{"formula": "Mg3BN3", "sg": "P4/mmm", "xc": "AMSET without the carriers' screening of phonons (r²SCAN's bands fitted to HSE06's, with spin-orbit coupling)", "electron mobility at 900 K (AMSET) [cm²/(V s)]": 14, "maximum n-type power factor at 900 K (AMSET) [μW/(cm K²)]": 2.5, "AMSET thermopower at n = 10¹⁹ cm⁻³ and T = 900 K [uV/K]": -285, "maximum figure of merit zT under electron doping at 900 K using an assumed lattice thermal conductivity": 0.19, "electron mobility μe at 900 K along the second-highest-mobility axis (AMSET) [cm²/(V s)]": 17, "electron POP scattering rate at 900 K (undoped crystal) [per ps]": 327.4}